Computed values

C on O's site with added H near the interface of amorphous Al2O3 on amorphous InGa3Zn2O8, 1.0 Å into the amorphous InGa3Zn2O8 from interface 1 | DFT-HSE06 (remark: one site in one model; the passivant doesn't stay bonded at the defect; its depth differs with its charge) | integrated spin density in charge state +6 1 μ_B | largest atomic Hirshfeld spin population, on C, charge state +6 0.33 μ_B
C-for-Si substitution in the near-interface region of the SiO2/4H-SiC(11-20) stack, 0.9 Å deep in the 4H-SiC at interface 1, bonded to 3 C atoms and 1 O atoms | DFT-HSE06 (remark: one site in one model) | integrated spin density in charge state 0 0.00 μ_B | nearest-neighbor distance of the C atom, to O, charge state 0 1.418 Å | IAO atomic charge of C for the defect in charge state 0 0.28 e
an O vacancy with added H and OH near the interface of SiO2 on Si(001) (model 2), 0.8 Å into the Si from interface 1 | DFT-HSE06 (remark: one site in one model) | integrated spin density in charge state +1 1 μ_B | largest atomic Hirshfeld spin population, on Si, charge state +1 0.31 μ_B
carbon on the oxygen site with added fluorine near the interface of a-SiO2 on a-InGaZnO4, 1.7 Å from interface 1 on the amorphous InGaZnO4 side | DFT-HSE06 (remark: one site in one model) | integrated spin density in charge state +2 1 μ_B | largest atomic Hirshfeld spin population, on C, charge state +2 0.45 μ_B
a Si dangling bond (backed by one Ge, one O and one Si) with B in place of the Si near the interface of HfO2/SiO2 on Si0.5Ge0.5(001) strained to Si, 0.6 Å into the Si0.5Ge0.5 from interface 1, the upper (001) face of Si0.5Ge0.5 against SiO2 | DFT-HSE06 (remark: one site in one model) | integrated spin density in charge state 0 0.00 μ_B | nearest-neighbor distance of the B atom, to O, charge state 0 1.355 Å | IAO atomic charge of B for the defect in charge state 0 0.05 e
C on Si's site with added H near the interface of SiO2 on Si0.75Ge0.25(001) strained to Si, at a depth of 3.5 Å in the Si0.75Ge0.25 from interface 1 | DFT-HSE06 (remark: one site in one model) | integrated spin density in charge state -1 0.00 μ_B